Computed values

Q: What does transition-state theory on optB88-vdW//r2SCAN+rVV10 (no better than guessing on published processes) give for the initial uptake of bis(ethylcyclopentadienyl)ruthenium after the inhibitor butylamine (100 Pa; a full layer wherever it stays) on bare TiN(100) surface relative to an amorphous Si3N4 surface with NH2 and NH densities of 4.3 and 4.3 nm⁻² (10 Pa precursor partial pressure) (remark: r2SCAN+rVV10 missed its lab check on sticking probabilities; first steps on ideal surfaces, not a film's selectivity; one patch of a glass that a learned potential made; the limits are for a further step that takes 1 s or no time; the slab has a lower form; this approach missed its lab check on selectivity; uptake on Si3N4 is rough; uptake on TiN(100) is rough)?
A: The lower limit of log10 of the uptake rate on TiN(100) over that on Si3N4 (150 °C) is -31.6 and the upper limit of log10 of the uptake rate on TiN(100) over that on Si3N4 (150 °C) is -12.7.